Simulation summary

Within HSE06 hybrid DFT, Ge4Si3C (space group Pm) (-1.2% biaxial strain in the (100) plane) is found to have a DOS near EF (about ±0.2 eV) of 0.052 states/eV per atom, a strain energy per atom of 3.706 meV per atom and a ⟨σ∥⟩ (tension positive) of -2.735 GPa.
IrRhZnAl (space group F-43m) (-2.4% biaxial strain in the (110) plane) was studied in HSE06 hybrid DFT, where its DOS near EF (about ±0.2 eV) equals 0.184 states/eV per atom, its average electron speed at the Fermi level equals 12.16 10⁵ m/s, its strain energy per atom equals 22.78 meV per atom and its ⟨σ∥⟩ (tension positive) equals -12.10 GPa.
Within optB88-vdW, intermetallic RhCo2Sn (space group P4/mmm) is found to have a DOS near EF (about ±0.2 eV) of 1.673 states/eV per atom, an average electron speed at the Fermi level of 1.493 10⁵ m/s, a spin polarization near the Fermi level of -71.74 % and a max. atomic spin moment ms of 1.356 Bohr magnetons.
Within DFT (PBEsol), CrB-type ScSi (space group Cmcm) (at 7.5 GPa) is found to have a DOS near EF (about ±0.2 eV) of 0.497 states/eV per atom and an average electron speed at the Fermi level of 4.443 10⁵ m/s.
Within HSE12s, β-zirconium monosilicide is found to have a DOS near EF (about ±0.2 eV) of 0.216 states/eV per atom.
CSi3 (space group P-6m2) was studied in r2SCAN meta-GGA, where its DOS near EF (about ±0.2 eV) equals 0.133 states/eV per atom.
Within r²SCAN+rVV10, intermetallic NbTi2Ru (space group P4/mmm) is found to have a DOS near EF (about ±0.2 eV) of 0.828 states/eV per atom and an average electron speed at the Fermi level of 3.952 10⁵ m/s.
Within LDA (VWN), Zn2Sb (zinc antimonide) (space group P63/mmc) (constrained to the Au2Sb lattice) is found to have a DOS near EF (about ±0.2 eV) of 0.427 states/eV per atom.
rock-salt chromium monocarbide (+0.8% equibiaxial strain in (110)) was studied in r2SCAN meta-GGA, where its DOS near EF (about ±0.2 eV) equals 0.469 states/eV per atom, its average electron speed at the Fermi level equals 2.653 10⁵ m/s, its spin polarization near the Fermi level equals 73.50 %, its max. atomic spin moment ms equals 2.035 Bohr magnetons, its strain energy per atom equals 1.167 meV per atom and its ⟨σ∥⟩ (tension positive) equals 2.833 GPa.
intermetallic Au6In (space group P4/mmm) was studied in HSE06 hybrid DFT, where its DOS near EF (about ±0.2 eV) equals 0.280 states/eV per atom.
Ca4TeSI2 (space group P2/m) was studied in DFT (PBEsol), where its DOS near EF (about ±0.2 eV) equals 0.459 states/eV per atom, its VRH shear modulus G equals 21.00 GPa, its VRH Young's modulus equals 52.52 GPa, its Voigt-Reuss-Hill Poisson ratio ν_VRH equals 0.251, its vL (polycrystal) equals 3.902 km/s and its transverse sound velocity vt of the polycrystalline aggregate equals 2.251 km/s.
Within MS2, intermetallic Mo2Al3 (space group Fdd2) is found to have a DOS near EF (about ±0.2 eV) of 0.635 states/eV per atom.
TaNbW3 (space group I4mm) was studied in HSE06 hybrid DFT, where its DOS near EF (about ±0.2 eV) equals 0.471 states/eV per atom.
intermetallic CaPd7 (space group Fm-3m) was studied in HSE06 hybrid DFT, where its DOS near EF (about ±0.2 eV) equals 0.989 states/eV per atom.
Within DFT (PBEsol), Zr4InN2S (space group P-6m2) (constrained to the Zr4InC2S lattice) is found to have a DOS near EF (about ±0.2 eV) of 0.409 states/eV per atom.
Within BEEF-vdW, CaNiGeH (space group P4/nmm) is found to have a DOS near EF (about ±0.2 eV) of 0.348 states/eV per atom.
Co2Zn2Ge (cobalt zinc germanide) (space group P-3m1) was studied in r2SCAN meta-GGA, where its DOS near EF (about ±0.2 eV) equals 0.571 states/eV per atom.
intermetallic SrHg3Ga (space group I4mm) (constrained to the SrZn3Ga lattice) was studied in r2SCAN meta-GGA, where its DOS near EF (about ±0.2 eV) equals 0.342 states/eV per atom.
Within WC, gamma′-Ni3Al (space group Pm-3m) (+3.6% biaxial strain in the (110) plane) is found to have a DOS near EF (about ±0.2 eV) of 0.988 states/eV per atom and an average electron speed at the Fermi level of 2.240 10⁵ m/s.
intermetallic Cu3Cd (space group Pm-3m) (constrained to the Au3Cd lattice) was studied in WC, where its DOS near EF (about ±0.2 eV) equals 0.360 states/eV per atom.
intermetallic CaLaRu2Sn2 (space group P4mm) was studied in r²SCAN+SOC, where its DOS near EF (about ±0.2 eV) equals 0.574 states/eV per atom.
L12 trinickel silicide (applied [110]–[001] shear of +4.5%) was studied in BEEF-vdW, where its DOS near EF (about ±0.2 eV) equals 0.595 states/eV per atom, its average electron speed at the Fermi level equals 1.449 10⁵ m/s, its strain energy per atom equals 8.865 meV per atom and its shearing stress equals 5.809 GPa.
Within PBEsol+SOC, W2MnS4Se2 (space group P3m1) (remark: not the ground state) is found to have a DOS near EF (about ±0.2 eV) of 0.322 states/eV per atom, a max. atomic spin moment ms of 1.767 Bohr magnetons and a magnitude of the largest atomic orbital magnetic moment of 0.047 Bohr magnetons.
intermetallic ScTa2 (space group Fd-3m) was studied in SCAN, where its DOS near EF (about ±0.2 eV) equals 2.022 states/eV per atom.